r2SCAN on r2SCAN+rVV10 geometries gives a surface Al atom (bonded to 3 O, and to S of the adsorbate; 0.3 Å above the adsorbate-free surface's top heavy atom) beside intact adsorbed MeSH on bare α-Al2O3(0001) (coverage 0.73 per nm²) a Bader charge of Al (ground state) of 2.45 e and a Bader charge of Al (with the core hole, counting its charge) of 2.84 e.